Compound & Symmetry & Method & Modulus of rigidity (G) [GPa] & E [GPa] \\
\hline
RhCu$_{2}$Zn$_{5}$ & I4/mmm, tetragonal & r2SCAN+rVV10 & 57 & 151 \\
Nb$_{2}$CS MAX phase & P6$_{3}$/mmc, hexagonal & DFT (PBEsol) & 113 & 289 \\
Hf$_{3}$Nb$_{2}$Al$_{3}$ & P6$_{3}$/mcm, hexagonal & r2SCAN meta-GGA & 68 & 174 \\
Ho$_{3}$ONSe$_{2}$ & C2/m, monoclinic & r2SCAN meta-GGA & 48 & 121 \\
Ag$_{2}$WO$_{4}$ & P$\bar{1}$, triclinic & r2SCAN meta-GGA & 16 & 45 \\
Y$_{2}$Mo$_{3}$Si$_{4}$ & Pnma, orthorhombic & r2SCAN meta-GGA & 107 & 262 \\
CdZn$_{2}$Te$_{3}$ & Cc, monoclinic & r2SCAN meta-GGA & 21 & 54 \\
In$_{5}$As$_{3}$S$_{3}$ & Cm, monoclinic & r2SCAN+rVV10 & 20 & 51 \\
Mg$_{15}$Hf$_{48}$BiN$_{16}$ & Fmm2, orthorhombic & r2SCAN meta-GGA & 77 & 191 \\
Fe$_{5}$Ni$_{2}$ZnSb$_{16}$ & P2/m, monoclinic & r2SCAN meta-GGA & 45 & 112 \\
Ti7W6O30 & P3 & r2SCAN meta-GGA & 66 & 159 \\
Pb$_{3}$Tb$_{14}$Se$_{24}$ & C2, monoclinic & r2SCAN+rVV10 & 32 & 83 \\